{"formula": "ZrNBr (zirconium nitride bromide)", "sg": "No. 59", "case": "neutral point defect V_Br, 24-atom cell", "xc": "LDA", "remark": "doubtful", "net spin magnetisation per cell [Bohr magnetons]": 0.000, "maximum local spin moment [Bohr magnetons]": 0.000}
{"formula": "β-silicon nitride", "sg": "No. 176", "case": "neutral point defect Hᵢ, 28-atom cell", "xc": "PBEsol", "remark": "doubtful", "net spin magnetisation per cell [Bohr magnetons]": 0.220, "maximum local spin moment [Bohr magnetons]": 0.011}
{"formula": "Co₄GeSi₃", "sg": "No. 146", "case": "point defect Zn_Co (next to 6 Co, 1 Ge and 6 Si), 1 in 16", "xc": "optB88-vdW", "remark": "doubtful", "net spin magnetisation per cell [Bohr magnetons]": 0.295, "maximum local spin moment [Bohr magnetons]": 0.025}
{"formula": "SnSi3C4", "sg": "Amm2", "case": "B substituting for C (next to 2 Si and 2 Sn), 1 in 16", "xc": "HSE06", "net spin magnetisation per cell [Bohr magnetons]": 0.997, "maximum local spin moment [Bohr magnetons]": 0.212}